Computed values

When LaLuIn2O6 in R32 is calculated with MACE-MPA-0 (machine-learned potential), the E_form is -2.59 eV/atom. When tetragonal Sc5In2N7 in I4/mmm, No. 139 is calculated with PET-OMat-S (machine-learned potential) (remark: without LO-TO splitting), the highest Γ-point phonon frequency is 609 cm⁻¹. When orthorhombic MnNiP in Pnma, No. 62 is calculated with DFT (PBE), the cell length a is 5.871 Å, the lattice constant b is 3.437 Å, the lattice parameter c is 6.764 Å, the density is 7.037 g/cm^3 and the avg. NN distance r_NN is 2.241 Å. We ran DFT (PBEsol) on rhombohedral CaGa2HfO6 in R-3, No. 148 (3 GPa) (remark: doubtful) and found that its directional harmonic mean hole mass ⟨1/m_h*⟩⁻¹ is 2.146 m0. We ran DFT (PBEsol) on orthorhombic ScTaIn2As2 in F222, No. 22 (+0.75% (001) biaxial strain) and found that its volume per atom is 19.1 Å³/atom. We ran PET-OMat-S (machine-learned potential) on monoclinic IrAgCu2 in P2/m, No. 10 (remark: without LO-TO splitting) and found that its highest Γ-point phonon frequency is 235 cm⁻¹. We ran PBE+D3(BJ) on trigonal In3GaTe2Se2 in P3m1, No. 156 and found that its E_form is -0.37 eV/atom. When CdI2-type FeBr2 in P-3m1 (+1% uniaxial strain along [11-20], other dimensions held) is calculated with DFT-LDA, the N(E) within ~0.2 eV of E_F is 0.885 states/eV per atom, the average band velocity magnitude at E_F is 1.193 10⁵ m/s, the spin polarisation near the Fermi level is -99.99 %, the maximum site-projected spin moment is 3.478 Bohr magnetons, the ΔE vs. the undeformed cell is 0.695 meV/atom and the uniaxial stress (+ tensile, − compressive) is 0.820 GPa. Experimentally, unstrained FeBr2 (CdI2 type, P-3m1) has an ordered moment of 4.4 μB (for Fe, extrapolated to 0 K). We ran LAK on monoclinic SnGeSiO6 in P2, No. 3 (remark: doubtful: it includes the strain energy of another functional's geometry) and found that its E_form is -2.09 eV/atom. We ran PET-OMat-S (machine-learned potential) on rhombohedral SbFeO3 in R3c, No. 161 (remark: not the ground state) and found that its lowest optical-branch frequency at the BZ center (negative for an imaginary mode) is 51.35 cm⁻¹. When LiNbO3-type manganese metastannate is calculated with r2SCAN meta-GGA (remark: not the ground state; doubtful: it includes the strain energy of another functional's geometry), the E_form is -1.93 eV/atom. We ran SevenNet-0+D3(BJ) (machine-learned potential) on In2Ga2PSbAs2 in C2 (+1% uniaxial strain along [010]) and found that its ΔE vs. the undeformed cell is 0.359 meV/atom and its uniaxial stress (+ tensile, − compressive) is 0.448 GPa.